DFT-LDA predicts that the (100) surface of SrTiIr in P4/nmm (4.3 Å film) has a vacuum work function of 1.90 eV. HSE06 hybrid DFT gives a (100) slab of perovskite NbCaO3 (5.6 Å thick film) a vacuum work function of 2.79 eV. r2SCAN meta-GGA gives a (010) slab of In5Rh2Ba in Immm (7.8 Å thick film) a vacuum work function of 3.68 eV. DFT (PBEsol) gives the (001) surface of HfPd8Al2 in Immm (12.2 Å film) a vacuum work function of 4.79 eV.